First-principles data

| Compound | Case | Functional | Remark | Result |
|---|---|---|---|---|
| free-standing (-101) slab of monoclinic (P21/c) Hf0.5Zr0.5O2 with 4 cation layers | Hf planes alternating with Zr planes, no capping or adsorbates | r²SCAN+rVV10 | not checked against measurements; the film left that phase as it relaxed, and what it became depends on the search | effective coordination number in cation layer 1 from the surface, averaged over both faces 5.0; effective coordination number in cation layer 2 from the surface, averaged over both faces 7.2 |
| Pca2_1 HfO2 (011) slab in vacuum (8 cation layers) | polar axis along c, 1×2 cell, OH⁻ added to the positive face and H⁺ to the negative face, 3 of each per 74 Å² cell | r²SCAN+rVV10 | not checked against measurements; it may have no barrier to the lower form; only metastable | effective coordination number (ECN) in cation layer 1, counting from the positively polarised face 5.4; effective coordination number (ECN) in cation layer 2, counting from the positively polarised face 6.5; effective coordination number (ECN) in cation layer 3, counting from the positively polarised face 6.7; effective coordination number (ECN) in cation layer 4, counting from the positively polarised face 6.6; effective coordination number (ECN) in cation layer 5, counting from the positively polarised face 6.7; effective coordination number (ECN) in cation layer 6, counting from the positively polarised face 6.6 |
| Pca2_1 ZrO2 (001) slab in vacuum (6 cation layers) | c as the polar axis, 1×2 slab, 1 O²⁻ removed from the negative side and placed on the positive side in each 53 Å² cell | r²SCAN+rVV10 | not checked against measurements | effective coordination number (ECN) in cation layer 1, counting from the positively polarised face 4.8; effective coordination number (ECN) in cation layer 2, counting from the positively polarised face 6.6; effective coordination number (ECN) in cation layer 3, counting from the positively polarised face 6.8; effective coordination number (ECN) in cation layer 4, counting from the positively polarised face 6.7; effective coordination number (ECN) in cation layer 5, counting from the positively polarised face 6.4; effective coordination number (ECN) in cation layer 6, counting from the positively polarised face 5.1 |